Calculated properties

P63mc ZnO containing 2.6×10²¹ cm⁻³ of Br_O substitutional defects (6.25% of O sites) (periodic array of neutral dopants, at the undoped r2SCAN lattice, no spin-orbit coupling) was studied in TASK on r²SCAN geometries (remark: not checked against measurements), where its EF − EC (rigid-band approximation, undoped host at the same electron concentration) equals 1.711 eV and its Fermi-level DOS of the undoped crystal in the rigid-band approximation (RBA) at the same electron density n equals 3.2e+21 per eV per cm³.
CHCCHC* → 2 CHC* on Cu(111) was studied in harmonic transition-state theory on RPBE//rev-vdW-DF2, where its log10 k_fwd (s⁻¹) at 200 °C equals 3.5, its log10 k_fwd (s⁻¹) at 300 °C equals 5.3, its log10 k_fwd (s⁻¹) at 400 °C equals 6.6 and its lg(k_rev/s⁻¹) at 300 °C, site-normalised, unit coverages equals 6.8.
Within PBE0-D3(BJ)//ωB97X-D3(BJ), the gas-phase dissociative electron attachment e⁻ + ZrCl2(NEt2) → ZrCl2 + NEt2⁻ (remark: not checked against measurements) is found to have a thermodynamic threshold energy at 0 K of 3.42 eV.
A surface Al atom (bonded to 6 Ni and 4 Al, and to C of the adsorbate; level with the adsorbate-free surface's top heavy atom) beside intact adsorbed CH3 on clean (110) surface of NiAl (coverage 1.08 per nm²) was studied in r²SCAN ΔSCF on r²SCAN+rVV10 geometries (remark: its lab check passed, but had no case like this; its calibration, in a metal, may not carry over), where its aluminum 2p3/2 electron binding energy below the Fermi level after calibration against a single experimental peak equals 72.63 eV.
Mg/Zr co-substituted wurtzite GaN with cation-site fractions of 16.7% Mg and 16.7% Zr ((0001) film at +2% biaxial strain, one quasi-random Ga32Mg8Zr8N48 cell) was studied in r2SCAN (remark: the same calculation in r2SCAN+rVV10 missed its lab check), where its ion-clamped dielectric constant perpendicular to c equals 5.83 and its ε∞ parallel to c equals 5.94.
Within transition-state theory on HSE06-D3(BJ)//r²SCAN+rVV10, the reaction O-H* + GeCl4 → O-GeCl3* + HCl on dried amorphous SiO2 surface exposing strained Si sites (free OH density 1.4 nm⁻²) (1.45 nm² cell, gas at 10 Pa) (remark: r2SCAN+rVV10 missed its lab check on sticking probabilities; one patch of a glass that a learned potential made; the slab has a lower form) is found to have an Arrhenius activation energy of the reaction from the adsorbed state at 250 °C of 1.09 eV, a lg(k/s⁻¹) for the reaction starting from the adsorbed state, 250 °C of 1.0, a log10 of the backward rate constant (s⁻¹) at 250 °C of 2.2 and a log10 of the reactive uptake coefficient at 250 °C of -9.2.
An O atom (in CO; bonded to C) of reacted W(CO)6 (split into C5O5W (on Co and Si) and CO (on Co)) on clean Si-Co-Si trilayer-terminated CoSi2(111) (coverage 0.91 per nm²) was studied in r²SCAN+rVV10 (remark: other products may be lower), where its O-C bond distance equals 1.15 angstrom and its Δz above the uppermost heavy atom of the adsorbate-free surface equals 2.6 angstrom.
the aqueous conversion of [WO2(HPO4)(OH)(H2O)2]⁻ (distorted octahedral, singlet, ligand bound by 1 phosphoryl O, protonated at phosphoryl O) to [WO2(HPO4)(OH)]⁻ (trigonal bipyramidal, singlet, ligand bound by 2 phosphoryl O, protonated at phosphoryl O) (balanced by liquid water; ligand, in any protonation state: phosphate) was studied in PBE0-D3(BJ)/SMD//B3LYP-D4 with no outer waters (remark: not checked against measurements), where its change in standard Gibbs free energy at 25 °C equals -9.6 kJ mol⁻¹.
Within PBE0-D3(BJ), gaseous CoI(CO)4 is found to have a magnitude of the dipole moment of 2.56 D, an orbital energy of the HOMO of -7.09 eV, a theoretical ε_LUMO − ε_HOMO of 4.44 eV, a vibrational zero-point energy of 90.8 kJ mol⁻¹, a standard molar entropy at 298 K of 447 J/(mol K) and a harmonic frequency of the mode with the highest IR intensity of 2156 1/cm.
Li2IrGa (F-43m) was studied in r2SCAN, where its unit-cell parameter a equals 5.939 angstrom.
Within TASK, a near-interface Ge dangling bond backed by three Ge, GeO2 on Ge(001), model 2 (2.3 Å into the Ge from interface 1) (remark: one site in one model; shallow levels aren't counted) is found to have a thermodynamically stable charge state across the entire band gap of Ge of -1 e.
gaseous Si(GeH3)Cl3⁻ (doublet, anion of: trichloro(germyl)silane) was studied in ωB97X-D3(BJ), where its zero-point energy correction equals 0.753 eV, its smallest harmonic wavenumber equals 67 1/cm and its ω_max (harmonic) equals 2123 1/cm.
Within B3LYP-D4/C-PCM with no outer waters, aqueous-phase [Ga(N2H5)(OH)(H2O)4]3+ (octahedral, singlet, ligand bound by 1 amine N, protonated at amine N; ligand, in any protonation state: hydrazine) is found to have a max. harmonic vib. freq. of 3815 1/cm.
Within r2SCAN, an unsupported nanowire of diameter 0.78 nm with its axis along [001], made of titanium aluminide (P4/mmm, No. 123) (indices of the four-atom cell, 12 atoms per repeat, as Al6Ti6) (remark: magnetic here, unlike the bulk, perhaps spuriously) is found to have an average relaxation-induced bond strain with respect to the ideal as-cut geometry of -2.7 % and a greatest width of the nanowire between atomic centres of 6.1 angstrom.
SrNi3Ge2 (P63/mmc, No. 194) (r2SCAN structure) was studied in LAK + Boltzmann transport with a constant mean free path (remark: the same calculation in r2SCAN missed its lab check; so anisotropic that a polycrystal's value can lie far from the mean), where its ordinary RH (B ∥ a, B → 0, 295 K) equals 4.23 ×10⁻¹⁰ m³/C, its low-field ordinary RH (295 K, H ∥ c) equals 0.516 ×10⁻¹⁰ m³/C and its orientationally averaged weak-field ordinary Hall coefficient at 295 K equals 2.99 ×10⁻¹⁰ m³/C.
Within rev-vdW-DF2, the step from cyclo[C(CC)CCH(O)CHCHCH]* and O* (initial state) to cyclo[C(CC)CCH(O)CCHCH]* and OH* (final state) on the Mo(111) facet (remark: this method missed its lab check) is found to have an ETS − EIS, with the reactants adsorbed separately as the initial state of 1.81 eV.
An O atom (bonded to 1 In and 3 Zn; 3.00 Å from the defect) at interstitial H (charge +1; as a hydroxyl; nearest metals Zn at 2.2 Å, Zn at 2.6 Å, In at 2.6 Å, In at 2.7 Å and In at 2.8 Å) in amorphous In-Ga-Zn oxide (In:Ga:Zn = 4:2:3) was studied in HSE06 on r²SCAN geometries (remark: such values missed their lab check; a learned potential made the glass), where its C_Q(¹⁷O) equals 2.40 MHz.
Pt adatom on freestanding h-BN (monolayer) with a Stone-Wales bond-rotation defect (where it lands from above, in a periodic sheet of 72 atoms) was studied in r²SCAN+rVV10 (remark: the atom heals the defect), where its absolute HOMO level on the vacuum scale, atom side equals -5.37 eV and its bottom empty electronic level, measured from the vacuum level on the side where the atom sits equals -3.27 eV.
an antipolar o-HfO2 (210) film (Pbca, freestanding, 5 cation layers thick) (indexed on a 10.0 × 5.2 × 5.0 Å cell, bare) was studied in r²SCAN+rVV10 (remark: not checked against measurements), where its ⟨dM–O⟩ for μ_2-O at the higher-E_vac surface equals 2.00 angstrom, its mean Bader charge on O atoms coordinated to 2 cations on the higher-vacuum-level face equals -1.27 e, its ⟨dM–O⟩ for μ_3-O at the higher-E_vac surface equals 2.15 angstrom and its mean Bader charge on O atoms coordinated to 3 cations on the higher-vacuum-level face equals -1.32 e.
Within r²SCAN-D4//ωB97X-D3(BJ), the gas-phase reaction IrF6 + N2H4 → Ir(NH2NH)F5 + HF (remark: the same calculation in ωB97M-V missed its lab check on activation energies; strong spin-orbit coupling is left out) is found to have a Δ‡H at 298 K (quartet path, vs. separated reactants) of -7.5 kJ mol⁻¹.
A C interstitial in α-alumina (with the pure elements as reservoirs) was studied in HSE06 (remark: a lower state may be missing; not checked against measurements), where its formation energy E_f of the defect with charge -2 for a Fermi level at the top of the valence band equals 19.49 eV.
the gas-phase dissociative electron attachment e⁻ + InMe2Ph → InMePh + CH3⁻ was studied in PBE0-D3(BJ)//ωB97X-D3(BJ) (remark: not checked against measurements), where its thermodynamic threshold energy at 0 K equals 2.71 eV.
Within binary-encounter-Bethe (BEB) theory on Hartree-Fock orbitals with an ωB97M-V threshold, gaseous GeMe2 (name: dimethylgermanium) (remark: not checked against measurements; a structure keeps a stray imaginary mode) is found to have a total electron impact ionisation cross-section at 10 eV of 0.521 Å², a total electron impact ionisation cross-section at 12 eV of 1.20 Å², a total electron impact ionisation cross-section at 15 eV of 2.25 Å², a total electron impact ionisation cross-section at 20 eV of 4.64 Å², a total electron impact ionisation cross-section at 30 eV of 7.71 Å² and a total electron impact ionisation cross-section at 50 eV of 9.83 Å².
A Zn atom (bonded to 6 O; 2.58 Å from the defect) at interstitial H (charge +1; as a hydroxyl; nearest metals Zn at 2.3 Å, Zn at 2.3 Å, Zn at 2.6 Å, Zn at 2.6 Å and In at 2.8 Å) in amorphous InGaZnO4 was studied in HSE06 on r²SCAN geometries (remark: such values missed their lab check; a learned potential made the glass), where its ⁶⁷Zn C_Q equals -23.1 MHz.
Within PBEsol on r²SCAN+rVV10 geometries, a short-circuited Al(111)/wurtzite Al0.67Sc0.33N(0001)/Al(111) capacitor (8 cation planes thick, ordered alloy with zigzag chains of the rarer cation, fcc Al strained to fit the film, abrupt single-domain model, with 1/3 N removed for each outermost cation at its top interface, at the bottom electrode) (remark: the same calculation in r2SCAN+rVV10 missed its lab check; an electrode reconstructed; includes any change in the interface's bonding) is found to have a change in electron barrier height on polarisation reversal (pointing away from the electrode minus towards it) of -0.21 eV.
A Ga atom (bonded to 4 O; 3.67 Å from the defect) at an O vacancy holding one H (charge -1; as H on metal; the missing O was bonded to 3 Ga; nearest metals Ga at 1.4 Å, In at 2.1 Å, Zn at 2.4 Å, Ga at 3.3 Å and Ga at 3.4 Å) in amorphous InGaZnO_x (In/Ga/Zn molar ratio 1/3/2) was studied in r2SCAN (remark: not checked against measurements; a learned potential made the glass; metals trap two of the electrons, and in HSE06 such forms are almost never as stable as charge +1; without the cell's charged background, about 0.2 eV higher per unit of positive charge; with the core hole its sign may differ), where its initial-state chemical shift of the Ga 1s binding energy from its mean in the defect-free film equals 0.18 eV and its ΔEB(Ga 1s, initial state) with respect to the same site in the defect-free cell equals 0.12 eV.
Within RPBE, Ni diffusion along the Σ5 (210)[001] symmetric tilt grain boundary in fcc Al (remark: the same calculation in r2SCAN missed its lab check) is found to have a segregation energy, E_seg, with respect to the most stable bulk site in Al (negative for attraction) of -0.84 eV.
the Ruddlesden-Popper phase Sr2TiO4 with 4 Ca substituted for Sr in a cell of 4 formula units (lowest arrangement found, stress-free, space group P-421m) was studied in r²SCAN+rVV10 (remark: not checked against measurements), where its Sr effective coordination number equals 8.4, its maximum Sr displacement from the ideal position equals 0.01 angstrom, its mean distance between titanium and its coordinating neighbours equals 1.946 angstrom, its d_min of Ti bonds equals 1.930 angstrom, its Ti effective coordination number equals 6 and its maximum Ti displacement from the ideal position equals 0.14 angstrom.
the reaction cyclo[C(CH2CH3)(O)CHCHCHCH]* → (EtCp)* + O* on Ir(111) was studied in harmonic transition-state theory on optB88-vdW//rev-vdW-DF2 (remark: the same calculation in rev-vdW-DF2 missed its lab check on barriers), where its log10 k_fwd (s⁻¹) at 200 °C equals 4.0, its log10 k_fwd (s⁻¹) at 300 °C equals 5.6, its log10 k_fwd (s⁻¹) at 400 °C equals 6.8 and its lg(k_rev/s⁻¹) at 300 °C, site-normalised, unit coverages equals 1.6.
an isolated Ne⁰–Rb⁰ atom pair (lowest electronic state found, relative to the separate atoms) was studied in scalar-relativistic CCSD(T) (remark: not checked against measurements), where its E_int at R = 1.1 Å equals 46.78 eV, its E_int at R = 1.2 Å equals 33.18 eV, its E_int at R = 1.3 Å equals 23.70 eV, its E_int at R = 1.4 Å equals 16.82 eV, its E_int at R = 1.5 Å equals 11.81 eV and its E_int at R = 1.6 Å equals 8.203 eV.
CoCp(CO)2 adsorbed on Si0.5Ge0.5(100)-(2×1), with one H on each dimer atom (coverage 0.82 per nm², intact) was studied in HSE06-D3//r²SCAN+rVV10 (remark: not checked against measurements; one random arrangement of the alloy), where its energy of adsorption, negative when adsorption is favorable equals -0.52 eV.
Within r²SCAN+rVV10//rev-vdW-DF2, the surface reaction Al(CH3)3(ads) + CuI(ads) → Al(CH3)3I(ads) + Cu(ads) on Al-terminated θ-CuAl2(001) (remark: this method puts whole depositions too far uphill; the surface itself rearranges) is found to have a reaction energy at infinite separation of the adsorbed species of 0.43 eV.